{"compound": "C2N5Nb2W5", "space_group": "P-6m2", "method": "GGA-PBEsol", "density of states within about 0.4 eV of the Fermi level [states/eV per atom]": 0.334}
{"compound": "AlCsF4H4O2", "space_group": "C2/c", "method": "DD-r2SCANH", "computed widest gap near the Fermi level [eV]": 12.12, "computed gap between filled and empty levels [eV]": 12.12}
{"compound": "AlFeMgO4", "space_group": "Imma", "method": "GGA-PBEsol", "remark": "not the ground state", "net magnetic moment [μB per atom]": 0.7, "observed": "AlFeMgO4 (spinel, Fd-3m): saturation moment per atom = 0.043 μB"}
{"compound": "Hf2TaS3Te3", "space_group": "Cm", "method": "rMS-RPBEl", "remark": "doubtful: it includes the strain energy of another functional's geometry", "formation energy [eV per atom]": -1.0}
{"compound": "IrPt2S6", "space_group": "C2/m", "system": "neutral S vacancy (next to 3 Pt), 27-atom cell, from the pure elements", "method": "r2SCAN+D3(BJ)", "formation energy [eV]": 1.9}
{"compound": "CdCsLiTe2", "space_group": "I-4m2", "method": "GGA-PBEsol", "bulk modulus [GPa]": 20}
{"compound": "GeBiTe3", "space_group": "P-1", "system": "Ga substituting for Ge, 1 in 6", "method": "DFT-LDA", "remark": "doubtful: it includes the strain energy of another functional's geometry", "substitution energy [eV]": -0.3}
{"compound": "As2Ga3P", "space_group": "Cc", "system": "(010) surface plane, 5.9-Å-thick slab", "method": "PBEsol+D3(BJ)", "electron affinity [eV]": 4.9}
{"compound": "AsIn5NP3", "space_group": "Cm", "system": "(010) surface plane, 6.1-Å-thick slab", "method": "MS1", "ionization potential [eV]": 5.2}
{"compound": "S7TeZr4", "space_group": "Cm", "method": "rVV10", "remark": "doubtful", "density of states within about 0.4 eV of the Fermi level [states/eV per atom]": 0.216}
{"compound": "BrI5TiZr", "space_group": "Cm", "method": "optB88-vdW", "density of states within about 0.4 eV of the Fermi level [states/eV per atom]": 0.498, "spin polarisation near the Fermi level [%]": 51.14, "energy of mixing from Zr2I5Br and Ti2I5Br in the Amm2 structure [meV/atom]": -8.495}
{"compound": "Ag2Pd7", "space_group": "P-31m", "method": "EAM (force field)", "elastic constant C44 [GPa]": 36.62, "Poisson's ratio (Hill average)": 0.384, "longitudinal speed of sound in a polycrystal [km/s]": 4.413, "transverse speed of sound in a polycrystal [km/s]": 1.918, "elastic Debye temperature [K]": 260.7}
{"compound": "IrO4Ru", "space_group": "I41md", "method": "r²SCAN", "lattice constant a [Å]": 6.338, "lattice constant c [Å]": 6.273, "density [g/cm³]": 9.418, "mean distance to the nearest neighbour [Å]": 1.947, "shortest distance between two atoms [Å]": 1.943}
{"compound": "Pt3S4Se4Sn", "space_group": "P-3m1", "method": "rev-vdW-DF2", "computed widest gap near the Fermi level [eV]": 0.452, "computed gap between filled and empty levels [eV]": 0.452}
{"compound": "IrAgGe2", "space_group": "Pmn21", "system": "(100) surface, 7.4 Å film", "method": "r²SCAN", "computed band gap [eV]": 0.0}
{"compound": "Pb3SSe2", "space_group": "C2/c", "system": "(010) surface plane, 19.2-Å-thick slab", "method": "GGA-PBEsol", "ionization potential [eV]": 4.4}
{"compound": "AuLa2Ni2", "space_group": "Cmmm", "method": "HSE", "density of states within about 0.2 eV of the Fermi level [states/eV per atom]": 0.603}
{"compound": "4H-Ag", "space_group": "P63/mmc", "system": "(11-20) surface plane, 4.3-Å-thick slab", "method": "HSE", "remark": "doubtful: it includes the strain energy of another functional's geometry", "surface energy [J/m²]": 0.9, "observed": "Ag (Fm-3m): mean surface energy = 1.14 J/m² (crystal-vapor)"}
{"compound": "AgGaTe2", "space_group": "P21/c", "system": "(010) surface plane, 4.1-Å-thick slab", "method": "HISS", "computed band gap [eV]": 2.9, "observed": "bulk AgGaTe2 (chalcopyrite, I-42d): band gap = 1.32 eV (300 K)"}
{"compound": "Hf2Rh3Ti", "space_group": "P4/mmm", "system": "(110) surface plane, 8.7-Å-thick slab", "method": "optB88-vdW", "density of states within about 0.2 eV of the Fermi level [states/eV per atom]": 0.761}
{"compound": "SrAgAl6", "space_group": "P4/mmm", "system": "neutral Sr vacancy, 32-atom cell, from the pure elements", "method": "HSE", "remark": "doubtful: it includes the strain energy of another functional's geometry", "formation energy [eV]": 2.9}
{"compound": "CaP4", "space_group": "P21/c", "system": "(010) surface plane, 5.2-Å-thick slab", "method": "HSE", "surface energy [J/m²]": 0.7}
{"compound": "Al3La2Pt", "space_group": "R-3m", "system": "point defect Zn_{Al}, 1 out of 12", "method": "TM", "density of states within about 0.4 eV of the Fermi level [states/eV per atom]": 0.591}
{"compound": "β-MgMoO4", "space_group": "C2/m", "system": "point defect Zn_{Mg} (site 2 of 2), 1 out of 4", "method": "DFT-LDA", "remark": "doubtful: it includes the strain energy of another functional's geometry", "substitution energy [eV]": 3.2}